According to r2SCAN+rVV10 on r2SCAN geometries, the recoil ejection of O from the surface of (100) surface of TiN, initially bare, with 16.8 oxygen atoms added per square nanometer (PKA: O with 2 O–Ti bonds to the surface, depth from topmost atom: 3.24 Å, direction: outward normal, cell: 0.71 nm², temperature: 0 K) (remark: not checked against measurements) has an energy to remove a neutral O atom to infinity without relaxation of 8.74 eV.